Simulation summary

| Crystal | Space group | Case | Theory | Remark | Result |
|---|---|---|---|---|---|
| monoclinic Bi2Sb4Te9 | C2/m, no. 12 | - | PBEsol+D3 | doubtful: the gap is so narrow that the bands may be crossed or inverted | theoretical minimum direct band gap 0.053 eV |
| hexagonal S4VW | P-6m2, no. 187 | neutral vanadium interstitial, supercell size: 24 atoms, reference: pure elements | rev-vdW-DF2 | doubtful: the cells may differ in a second way, such as a distortion that only some of them made, so their differences needn't come from the stated change | E_form -1.02 eV |
| monoclinic O4TaY(100) slab | P21, no. 4 | slab thickness = 10.2 Å | PBE | doubtful: it includes the strain energy of another functional's geometry | surface energy γ 1.04 J m-2 |
| tetragonal HfO8Si2Th | I-4m2, no. 119 | F on the O site (site 1 of 2), 1 out of 24 | PBEsol | - | unit cell dimension a 6.864 Å; lattice parameter c 6.189 Å; d_avg (doped site to nearest atom) 1.621 Å; change in average atomic volume 0.849 % |